Within r²SCAN on r²SCAN+rVV10 geometries, the reaction Y-O + NH3 → Y-NH2 + H-O of one molecule with one Y-O bond in amorphous Y2O3 (at one 2.33 Å bond picked for a low product, with the attacked Y bonded to 7 O, and the leaving O to 4 Y at angles of 103°, 132° and 139° to the bond) (remark: not checked against measurements; a learned potential made the glass; other bonds change too; the search is unsure in glasses with a metal; includes a lasting rearrangement of the glass) is found to have a pre-reactive complex energy relative to the separated reactants (free molecule and empty glass) of 0.48 eV. Within RPBE at r²SCAN's lattice, a substitutional nitrogen impurity at the tellurium site next to a tellurium vacancy in Te1 Zn1 in No. 216 (charge state +1, Cs symmetry) (remark: the structure may be metastable in r2SCAN; further local modes may be missing) is found to have an average N–Zn bond length (4 bonds of the defect N, 64-site supercell, single k-point) of 1.991 Å. Within harmonic transition-state theory on rev-vdW-DF2, Ir(CH2CHCH2)(CO)3* dissociation into Ir(CO)3* and CH2CHCH2* on H-precovered Ir(211) (5.5 H/nm²) (surface cell area 1.82 nm²) (remark: this method missed its lab check on clean surfaces' barriers; the barrier may be far too high, as the path may not begin at the reactant's lowest pose; may be too fast, as any rise to the separated fragments isn't counted) is found to have a log10 of the reactive sticking coefficient at 300 °C, neglecting site blocking by the layer of 0.0. Platinum diffusion via vacancies in C1 Mo2 in No. 60 (substituting for Mo, with an Mo vacancy partner, cell setting a < c < b) was studied in PBEsol on r²SCAN geometries (remark: the same calculation in r2SCAN missed its lab check), where its activation energy of diffusion at a fixed vacancy concentration equals 2.39 eV. Within LAK on r²SCAN geometries, an O atom (bonded to 2 Ga and 1 Zn; 3.21 Å from the defect) at an O vacancy holding two H (charge +2; as one H on metal and a hydroxyl; the missing O was bonded to 1 In, 2 Ga and 1 Zn; nearest metals Ga at 1.8 Å, Ga at 2.3 Å, In at 2.4 Å, Zn at 2.8 Å and Ga at 3.4 Å) in a-InGaZnO (In:Ga:Zn = 2:3:1) (remark: such values missed their lab check; a learned potential made the glass) is found to have a ¹⁷O NMR quadrupolar coupling parameter C_Q of 5.30 MHz. Sn on Ge's site next to interstitial H in diamond-cubic Ge in Fd-3m (at the measured lattice, charge -1, C3v symmetry, local vibrational mode: the 2nd highest of 2, a bend or wag of H across its bond to Ge, 2-fold degenerate) was studied in DFT-r2SCAN (remark: the cell may be too small), where its mode frequency (harmonic) equals 729 1/cm, its vibrational wavenumber in the harmonic approximation using a cell with 64 sites and a single k point equals 754 1/cm and its harmonic wavenumber with deuterium substituted for the hydrogen atom of the defect equals 518 1/cm. the elementary step Al(CH3)2Cl* → Al(CH3)2* + Cl* on the Al termination of Al3Ti(110) at 8.6 nm⁻² Br precoverage (surface cell area 1.4 nm²) was studied in harmonic transition-state theory on optB88-vdW//rev-vdW-DF2 (remark: the same calculation in rev-vdW-DF2 missed its lab check on clean surfaces' barriers; the surface itself rearranges; the layer rearranges into a lower form than its reference; the layer has a lower arrangement that the search missed; counts from the reactant's rearranged layer; the top may be too high, as its layer is in a higher form than the reactant's; may include a further rebuilding of the surface; may be too fast, as any rise to the separated fragments isn't counted), where its log10(k1/s⁻¹), forward step, T = 200 °C equals -4.1, its log10(k1/s⁻¹), forward step, T = 300 °C equals -1.4 and its log10(k1/s⁻¹), forward step, T = 400 °C equals 0.5. cyclo[CH2CH2CH2CH2CH2CH2CH2CH2]* → cyclo[CH2CH2CH2CH2CH2CH2CH2CH]* + H* on the Al/Cu-terminated η2-CuAl(001) surface (axes b < c < a) was studied in rev-vdW-DF2 (remark: this method missed its lab check), where its activation energy from the adsorbed reactant equals 1.43 eV and its transition-state energy relative to the gas-phase reactant equals 0.85 eV. Within rev-vdW-DF2, the Re_4 cluster on α-cristobalite SiO2(101) (2.4 OSiMe3/nm², 2.4 OH/nm²) (most stable cluster geometry obtained, surface reaction not included) (remark: the same calculation in r2SCAN+rVV10 missed its lab check; may include a change of the surface itself; an atom lies within the surface; rests on an intact structure that is metastable against reacting with the surface) is found to have a formation energy per atom with respect to bulk metal of 4.22 eV, a binding energy per atom relative to free atoms (positive = bound) of 3.86 eV and an E_frag (2 + 2 atoms, fragments adsorbed) of 4.97 eV. the homogeneous gas-phase conversion of MoF5 to Mo(N(CH3)2)F4 by ligand exchange with Al(N(CH3)2)3 releasing Al(N(CH3)2)2F was studied in PBE0-D3(BJ)//ωB97X-D3(BJ) (remark: not checked against measurements; a lower saddle may exist), where its transition-state enthalpy (298 K, doublet, step 2 of 2) relative to infinitely separated reactants equals -177.7 kJ/mol. A substitutional chlorine impurity at the carbon site in 4H-SiC (4H phase, C h-site, charge state 0, spin moment 1 μB per defect, defect density 1e20 cm^-3, averaged over crystal directions) was studied in r²SCAN + T-matrix and Boltzmann transport (remark: this method missed its lab check; leaves out scattering by the defect's spin or reorientation), where its κ_lat at 300 K with boundary scattering (L = 20 nm) equals 23.4 W m-1 K-1, its κ_lat at 300 K with boundary scattering (L = 100 nm) equals 48.3 W m-1 K-1 and its κ_lat at 300 K with boundary scattering (L = 1000 nm) equals 96.7 W m-1 K-1. A substitutional nitrogen impurity at the oxygen site in alpha-quartz GeO2 (spin-polarized, total moment 1 μB at charge state +2 and 2 μB at charge state +1, not the lowest-energy structure but a metastable one at charge state +1) was studied in DFT-r2SCAN (remark: it has rearranged away from the named sites; the same atoms are lower as another defect; this method missed its lab check), where its (2+/1+) level relative to the valence band maximum equals 1.73 eV and its (2+/1+) level's depth below the conduction band minimum equals 2.49 eV. Within DFT-r2SCAN, the N dopant at the O site of amorphous In-Ga-O with cation ratio In:Ga = 1:5 (for EF at the conduction band minimum and ½N2 and ½O2 reservoirs, at the oxygen site formerly bound to gallium at 1.84, 1.91 and 1.95 Å) (remark: a learned potential made the glass; not checked against measurements, and a related check on crystals missed; a single hole may be bound too weakly; one site in one model) is found to have an E^f (q = 0) of 4.41 eV. Within binary-encounter-Bethe (BEB) theory on Hartree-Fock orbitals with an ωB97M-V threshold, gaseous PH2(SMe) (name: (methanethiolato)phosphine) (remark: this method missed its lab check) is found to have a maximum total electron ionization cross section σ_max of 11.0 Å². Within harmonic transition-state theory on r²SCAN+rVV10//rev-vdW-DF2, the reaction Zn(C2H5)2* → Zn(C2H5)* + C2H5* on Mo(110) precovered with 5.3 I per nm² (1.12 nm² cell) (remark: the same calculation in rev-vdW-DF2 missed its lab check on clean surfaces' barriers; may be too fast, as any rise to the separated fragments isn't counted) is found to have a log10(k1/s⁻¹), forward step, T = 200 °C of 10.7, a log10(k1/s⁻¹), forward step, T = 300 °C of 11.0, a log10(k1/s⁻¹), forward step, T = 400 °C of 11.2 and a log10 of the reactive sticking coefficient at 300 °C, neglecting site blocking by the layer of 0.0. Within DFT-HSE06, a substitutional carbon impurity at the oxygen site next to a substitutional tantalum impurity at the hafnium site in ferroelectric orthorhombic HfO2 (charge 0, spin 1/2, on the O site with 3 Hf at a mean 2.10 Å, about C1 symmetry, nucleus: C with 1 Ta at 1.96 Å and 2 Hf at 2.23 to 2.24 Å, part of the defect and with the most spin) (remark: this charge is never the stable one; the electron may be partly the host's own) is found to have a smallest-magnitude principal value of the ¹³C hyperfine tensor of -20.1 MHz, an intermediate-magnitude principal value of the ¹³C hyperfine tensor of -20.7 MHz, an A(¹³C) principal value (largest in magnitude) of 141 MHz and a core contribution to A_iso(¹³C) of -62.8 MHz. V_O with added F near the a-ZrO2/a-Al2O3 interface (depth in a-ZrO2 = 1.8 Å, relative to interface 1) was studied in DFT-r2SCAN (remark: one site in one model; a lower structure may be missing; not checked against measurements), where its energy released on binding a free F atom, with the Fermi level at the valence-band maximum of amorphous ZrO2 equals 2.90 eV and its fluorine binding energy (positive when bound, relative to the free atom) for a midgap Fermi level in amorphous ZrO2 equals 4.90 eV. Within PBEsol on HSE06 geometries, C on O's site next to C on O's site in monoclinic ZrO2 in P21/c (charge -1, spin 1/2, on the O site with 4 Zr at a mean 2.21 Å and the O site with 3 Zr at a mean 2.09 Å, about C1 symmetry, nucleus: Zr with 5 O at 2.04 to 2.51 Å and 2 C at 2.14 to 2.18 Å, 2.18 Å from the atom with the most spin) (remark: hardly checked against measurements for such a metal; this charge is never the stable one; the orbital term is left out, and may be large; the isotropic part lacks core polarization) is found to have an anisotropic component (A∥ − A_iso)/2 of the ⁹¹Zr hyperfine tensor of 0.86 MHz. Within ωB97M-V/SMD//B3LYP-D4 with 12 explicit outer waters and a learned potential's vibrations, the aqueous conversion of [Sn(H3SiO4)2(H2O)2] (seesaw, singlet, ligand bound by 2 O, protonated at O ×6) to [Sn(H3SiO4)2(H2O)] (trigonal pyramidal, singlet, ligand bound by 2 O, protonated at O ×6) (balanced by liquid water; ligand, in any protonation state: silicate) (remark: not checked against measurements; unsure by about 10 kJ/mol) is found to have a Gibbs energy change under standard-state conditions at 25 °C of 21.0 kJ/mol. Within PBEsol on r²SCAN geometries, interstitial Rh in amorphous Y2Si2O7 (q = -1 e, Fermi level in mid-gap, arithmetic mean over the global-minimum sites of the cells) (remark: not checked against measurements; a learned potential made the glass) is found to have a heat of solution relative to bulk Rh of 3.26 eV and a solution energy relative to a free Rh atom of -3.41 eV. Within rev-vdW-DF2, the band of the torsion of OH bonded to Ga (one mode per cell) at the reacting site before the step O-H* + SiH3(NiPr2) → O-SiH3* + HNiPr2 on a-InGaZnO4 surface at a coverage of 6.9 OH/nm² (cell area 1.2 nm²) (remark: such values missed their lab check in r2SCAN+rVV10; one small patch, and a learned potential made the glass) is found to have a harmonic normal-mode frequency of 299 1/cm. Within DFT-r2SCAN, an O atom (bonded to 4 Zn; 2.64 Å from the defect) at an O vacancy with one H 2.5 Å away (charge -1; as H on metal; the missing O was bonded to 1 In and 3 Zn; the metals nearest to the vacant site are In at 1.6 Å, Zn at 1.8 Å, Zn at 1.8 Å, Zn at 2.1 Å and In at 3.4 Å) in amorphous InZnO_x (In/Zn = 1/2) (remark: not checked against measurements; a learned potential made the glass; it may ionize in a larger cell; metals trap two of the electrons, and in HSE06 such forms are almost never as stable as charge +1; without the cell's charged background, about 0.2 eV higher per unit of positive charge; with the core hole its sign may differ) is found to have an O 1s XPS binding energy shift (initial-state approximation) referenced to the mean of all O sites in the defect-free film of 0.19 eV and an O 1s binding energy shift without final-state effects, relative to the same atom in the absence of the defect of -0.29 eV. Within LAK + defect scattering theory, an interstitial oxygen atom next to a scandium vacancy in Al3 Sc1 in No. 221 (remark: not checked against measurements) is found to have a residual resistivity per atomic percent in the dilute limit of 26.0 μΩ cm per at.%. the reaction Pt(MeCp)(CH3)3(g) + 10 H2(g) → Pt(s) + 9 CH4(g) was studied in ωB97M-V with measured sublimation enthalpies (remark: this method missed its lab check), where its ΔrH(298 K) equals -9.67 eV. Within ωB97M-V/C-PCM//B3LYP-D4, H3O⁺-assisted cleavage of the Al–N bond by HF in water for the Al(OH)F(H2O)-NHAl(OH)2(H2O) cluster model of AlN (route starting with metal binding of the new group, in 1 M pre-associated etchant with 3 extra explicit solvent waters) (remark: this method missed its lab check; the change with temperature is unreliable; the metal has fewer neighbors than in many solids, so may react far more easily than its film; the metal may hold too few waters; ωB97M-V's barriers on metals are below measured ones; forms with a further bridge, which can be much lower, were left out) is found to have a per-bond log10 TST rate (rate in s⁻¹) for 1 M preassociated etchant at T = 80 °C of 4.7. Within PBEsol on HSE06 geometries, a Ge dangling bond (backed by three Ge) with added Cl (charge 0; 0.2 Å into the amorphous HfO2 from the interface; nearest its centre are Cl at 1.1 Å, Ge at 1.1 Å and Ge at 3.0 Å) in a stack of HfO2-covered Ge(001) (remark: atoms' shifts narrowly missed their lab check; one small model of the interface; includes a wider rearrangement of the stack) is found to have a defect-induced initial-state O 1s core-level shift for one atom 3.8 Å from the defect center of 0.04 eV, a defect-induced initial-state Hf 4f core-level shift for one atom 3.8 Å from the defect center of 0.13 eV, a defect-induced initial-state Ge 2p core-level shift for one atom 3.8 Å from the defect center of 0.08 eV, a defect-induced initial-state O 1s core-level shift for one atom 3.9 Å from the defect center of 0.06 eV, a change in O 1s binding energy on introducing the defect (initial-state model, single atom, lower in value of 2 kinds of site 4.0 Å from the defect centre) of -0.21 eV and a change in O 1s binding energy on introducing the defect (initial-state model, single atom, higher in value of 2 kinds of site 4.0 Å from the defect centre) of 0.22 eV. Within transition-state theory on PBEsol, a single Ni atom adsorbed on the Rh(111) surface at a biaxial tensile strain of 3% (remark: not checked against measurements) is found to have a rate constant k_hop(25 °C) per path, easiest direction of 6.7e+08 s⁻¹, a rate constant k_hop(100 °C) per path, easiest direction of 3.7e+09 s⁻¹, a rate constant k_hop(250 °C) per path, easiest direction of 2.7e+10 s⁻¹ and a rate constant k_hop(400 °C) per path, easiest direction of 7.9e+10 s⁻¹. Within r²SCAN + transition-state theory, H interstitial in amorphous In-Zn-O (In:Zn = 1:1) (162-atom model no. 5) (remark: a learned potential made the glass; not checked against measurements) is found to have a H/D diffusivity ratio, DH/DD, at 100 °C of 1.8 and a H/D diffusivity ratio, DH/DD, at 200 °C of 1.5. BP (F-43m) with Si on 3.12% of the P sites (1.3×10²¹ cm⁻³) (periodic array of neutral dopants, at the undoped r2SCAN lattice, no spin-orbit coupling) was studied in HSE06 on r²SCAN geometries (remark: not checked against measurements), where its hole Fermi energy Ev − EF of the undoped host at equal hole density in the rigid-band approximation equals 0.357 eV and its DOS at the Fermi level in the rigid-band approximation (undoped host, same hole density) equals 5.8e+21 per eV per cm³. Within LAK ΔSCF on r²SCAN geometries, a Ga atom (neighbours O at 1.92, 1.94, 2.01 and 2.11 Å; H at 1.71 Å; nearest metal Ga at 2.85 Å; 1.71 Å from the defect) at interstitial H (charge -1; as H on metal; nearest metals Ga at 1.7 Å, Zn at 1.7 Å, Ga at 3.0 Å, Ga at 3.1 Å and Ga at 3.2 Å) in amorphous Ga-Zn oxide (Ga:Zn = 5:1) (remark: not checked against measurements; a learned potential made the glass; usually not the lowest form at this charge; includes a lasting rearrangement of the glass; without the cell's charged background, about 0.2 eV higher per unit of positive charge) is found to have a Ga 2p core-level shift (CLS) from the mean Ga binding energy in the pristine film of 0.28 eV. a short-circuited metal-ferroelectric-metal capacitor with (001)-oriented Pca21 Hf0.5Zr0.5O2 and RuAl(110) electrodes (8 cation planes thick, ordered alloy, CsCl-type RuAl strained to fit the film, abrupt single-domain model, polarization counted from cubic fluorite, with 1 O added for each outermost cation at its top interface, polarized toward the top interface) was studied in TASK on r²SCAN+rVV10 geometries (remark: the same calculation in HSE06 missed its lab check), where its electron Schottky barrier height with polarization pointing away from the interface equals 1.95 eV, its electron Schottky barrier height with polarization pointing toward the interface equals 1.84 eV, its p-type Schottky barrier with polarisation pointing away from the interface equals 3.39 eV and its hole injection barrier at the electrode to which the polarization points equals 3.50 eV. a parallel-plate capacitor of wurtzite-type Al0.86B0.14N(0001) with both Al(111) plates grounded (monodomain ferroelectric 8 cation layers thick, fcc Al strained to be commensurate with it, less abundant cation ordered into zigzag chains, sharp interfaces) was studied in HSE06 band edges on the r²SCAN+rVV10 line-up (remark: this method missed its lab check; the electrode is strained by up to 5.2%; an electrode reconstructed), where its electron Schottky barrier height with polarization pointing away from the interface equals 2.80 eV, its electron Schottky barrier height with polarization pointing toward the interface equals 2.84 eV, its p-type Schottky barrier with polarisation pointing away from the interface equals 3.11 eV and its hole injection barrier at the electrode to which the polarization points equals 3.08 eV.